Within r2SCAN meta-GGA, F at the Σ9 symmetric tilt grain boundary with [1-10] tilt axis and (114) habit plane in fcc Cu (A = 1.08 nm² per solute) (remark: not checked against measurements) is found to have a FS segregation energy with the solute in its most stable site on either fracture surface, substitutional site in bulk Cu as zero (negative = bound) of -2.67 eV.